DFT results

4H-SiC, H–P defect pair (H(i)–P(Si)), 4H phase, S = 1/2 center at the Si h site, net charge +1 e, local symmetry close to C_3v; DD-PBE0 on HSE06 geometries (remark: this charge is never the stable one); total spin population on the C atoms 0.35 electrons; total spin population on the H atoms 0.04 electrons; total spin population on the P atoms 0.39 electrons; total spin population on the Si atoms 0.22 electrons